Calculated properties

| Crystal | Symmetry | Method | Remark | Mixing energy relative to CsLiGeF6 and CsNaGeF6 in the P312 structure [meV per atom] |
|---|---|---|---|---|
| Cs2NaLiGe2F12 | C2, #5 | optB88-vdW | doubtful: it includes the strain energy of another functional's geometry | 2.163 |